DFT (r2SCAN) run on CuGaTe4Zn2 in I-42m finished: net spin moment = 0.0 μ_B/atom